DFT results

| compound | space group | case | theory | remark | result |
|---|---|---|---|---|---|
| tetragonal Sc₃Ru₂Ga | P4/mmm | - | HSE | - | elastic constant C33 187.4 GPa; elastic constant C44 67.87 GPa; Poisson's ratio (Hill average) 0.269; longitudinal speed of sound in a polycrystal 5.748 km/s; transverse speed of sound in a polycrystal 3.234 km/s; elastic Debye temperature 415.8 K |
| orthorhombic Pd₃CuGa₂ | Ibam | (010) face, t_film = 19.7 Å | r²SCAN | doubtful | density of states within about 0.2 eV of the Fermi level 0.310 states/eV per atom |
| Sc3Zr2N4 | R-3m | (10-11) surface, 11.0 Å film | HSE | - | theoretical band gap 0.00 eV |
| NbW2Mo5 | I4/mmm | - | r2SCAN+SOC | - | density of states within about 0.4 eV of the Fermi level 0.463 states/eV per atom |
| orthorhombic K₂CuVS₄ | Fddd | (100) face, t_film = 4.0 Å | HSE | - | theoretical band gap 1.23 eV |
| tetragonal Pd₁₂Sn₃Bi | P4/mmm | - | TM | - | density of states within about 0.4 eV of the Fermi level 0.318 states/eV per atom |
| orthorhombic ZrPdSi | Pnma | substitutional germanium on the silicon site, substitution level 1/8 | GGA-PBEsol | - | substitution energy 0.31 eV |
| delafossite copper indium oxide | - | substitutional niobium on the indium site, Nb doping level: 14.3% | HSE | doubtful: the moment doesn't fit the electron count, so bands are partly filled on this k-mesh | theoretical widest gap near the Fermi level 1.058 eV; theoretical gap between filled and empty levels 0.000 eV; net spin moment of the cell 1.5 μB; largest spin moment on one atom 0.871 μB |
| monoclinic ordered AlP₀.₂₅As₀.₇₅ | Pm | neutral arsenic interstitial, 32 atoms/cell | MS2 | - | net spin moment of the cell 1 μB; largest spin moment on one atom 0.155 μB |
| scheelite calcium tungsten oxide | - | substitutional scandium on the tungsten site, substitution level 1/8 | r2SCAN+D3(BJ) | - | theoretical widest gap near the Fermi level 3.192 eV; theoretical gap between filled and empty levels 0.563 eV |
| monoclinic WMoS₃Se | C2/m | atomically thin sheet, 2L | rVV10 | - | cleavage energy 0.48 J/m² |
| PuOCl | P4/nmm | - | HSE | - | largest spin moment on one atom 4.346 μB |
| rhombohedral Pb₄SnSSe₄ | R3m | (112̄0) face, t_film = 6.4 Å | GGA-PBEsol | - | theoretical band gap 0.43 eV |
| tetragonal Rh₅Zn₄Si | P4/mmm | (110) face, t_film = 8.3 Å | EV93 | - | work function 4.17 eV |
| Si5Ge4Sn | Cm | neutral Ge vacancy (next to 1 Ge, 2 Si and 1 Sn), 30-atom cell, from the pure elements | r²SCAN | - | defect formation energy 2.22 eV |
| tetragonal Pt₁₂AgZn₃ | P4/mmm | neutral vacancy on the zinc sublattice (site 2 of 2), 32-atom supercell, referenced to the pure elements | N12 | - | defect formation energy 2.45 eV |
| monoclinic CoNi₂Si₆ | C2/m | (100) face, t_film = 5.7 Å | r²SCAN | doubtful | density of states within about 0.2 eV of the Fermi level 0.449 states/eV per atom |
| monoclinic Pd₂Cu₃ | C2/m | neutral interstitial oxygen atom, 30 atoms/cell | r²SCAN | - | largest shift of a host atom 0.462 Å |
| cubic CaZnSn | F4̄3m | neutral vacancy on the zinc sublattice, 24 atoms/cell | DFT-LDA | - | density of states within about 0.4 eV of the Fermi level 0.275 states/eV per atom |
| hexagonal MoSeTe | P6₃mc | atomically thin sheet, 1-layer slab | evGW0@r2SCAN | - | theoretical smallest direct gap 2.169 eV |
| orthorhombic ordered Sn₀.₅Ge₀.₅Te | Fdd2 | (100) face, t_film = 19.4 Å | SCAN | doubtful: it includes the strain energy of another functional's geometry | surface energy 0.37 J/m² |
| monoclinic Bi₅Sb₇ | Cm | (010) face, t_film = 19.9 Å | HSE | - | theoretical smallest direct gap 0.551 eV |
| HfNbTe4 | P-3m1 | neutral Nb vacancy, 24-atom cell, from the pure elements | vdW-DF-cx | doubtful: it includes the strain energy of another functional's geometry | defect formation energy 2.22 eV |
| BaFeSi3 | I4mm | (100) surface, 8.5 Å film | GGA-PBEsol | - | net moment 0.22 μB per atom |
| tetragonal AgAl | P4/nmm | (100) face, t_film = 4.3 Å | HSE | - | theoretical band gap 0.00 eV |
| monoclinic SnPtSSe₃ | Cm | atomically thin sheet, 1-layer slab | HSE06+D3 | - | cleavage energy 0.26 J/m² |
| monoclinic RhNiCu₂Al₄ | C2 | - | r²SCAN | - | lattice constant a 5.889 Å; lattice constant b 11.69 Å; lattice constant c 2.954 Å |
| NiAl4 | I4/mmm | - | optB86b-vdW | doubtful: it includes the strain energy of another functional's geometry | energy of formation -0.26 eV per atom |
| orthorhombic ordered MnP₀.₅As₀.₅ | Pmn2₁ | (010) face, t_film = 10.6 Å | r²SCAN | doubtful | work function 4.90 eV |
| monoclinic Ba₂Mg₂Ag₂AlGa | Pm | - | r²SCAN | - | density of states within about 0.4 eV of the Fermi level 0.580 states/eV per atom; energy of mixing from BaMgAgGa and BaMgAgAl in the R3m structure -0.108 meV/atom |
| tetragonal Rb₂NiBr₄Cl₂ | I4/mmm | (101) face, t_film = 11.6 Å | r2SCAN+rVV10 | - | electron affinity 5.85 eV |
| orthorhombic TaNbMnB₄ | Imm2 | (010) face, t_film = 4.8 Å | MACE-MPA-0 (machine-learned potential) | - | surface energy 2.97 J/m² |